Calculated properties

Within r²SCAN+rVV10 on rev-vdW-DF2 geometries, an ordered monolayer of the amine C18H39N (R-NH2 → RNH2*, R = octadecyl) on pristine α-Al₂O₃(11̄02) (remark: this kind of calculation missed its lab check) is found to have a surface coverage giving the lowest energy per molecule, out of 2.74 and 4.11 of 4.11 molecules/nm².